[DFT (PBEsol)] CaMgTe4 in P2_1/c, #14: V/N = 31.4 A^3/atom
[WC] rock-salt PbS, (110) face, 4.2 Å thin film: VBM depth below vacuum = 4.73 eV; vs experiment: PbS (Fm-3m): ionisation energy 5 eV (photoemission threshold)
[DFT (PBEsol)] PdSeS in Pca2_1, #29, (100) face, 8.7 Å thin film: average nearest-neighbour interatomic distance = 2.267 angstrom, height difference between the highest and lowest nuclei in the film = 7.446 angstrom, smallest interatomic separation = 2.204 angstrom
[HSE06@PBE] SiGe in Pmm2, #25, (010) face, H-passivated thin film, t = 5.9 Å: VBM depth below vacuum = 5.14 eV
[PET-MAD-S 1.6 (machine-learned potential)] Mg2ZnS3 in P-3m1, #164, (11-20) face, 5.4 Å thin film: surface energy γ = 1.08 J m⁻²
[DFT (PBEsol)] PdPt3Se8 in R-3: electronic density of states near the Fermi level (within about 0.4 eV) = 0.585 states/eV per atom, energy relative to the composition-weighted average of PdSe2 and PtSe2 in their Pa-3 forms = -0.687 meV per atom
[DFT (LDA)] LaSbTe in P4/nmm, #129, (100) face, 6.6 Å thin film (remark: doubtful: it includes the strain energy of another functional's geometry): surface energy γ = 1.07 J m⁻²
[DFT (PBEsol)] WMoC in P3m1, #156 (remark: without LO-TO splitting): ω_max(Γ) = 638 cm⁻¹
[DFT (LDA)] Pb2SSe in P4/nmm, #129, (100) face, 6.4 Å thin film: E_vac − E_CBM = 4.22 eV
[hybrid DFT (HSE06)] BaSr2Ti3O9 in P-3m1, V substituting for Ti (site 2 of 2), 1 in 6 (remark: doubtful): net μ_spin per cell = 1 μB, largest local magnetic moment (spin contribution) = 0.745 μB
[DFT (PBE)] C54 TiGe2 in Fddd, (001) surface, 8.7 Å film: WF = 4.24 eV
[GLLB-SC] Ga2CS in R3m, #160: theoretical E_gap = 1.78 eV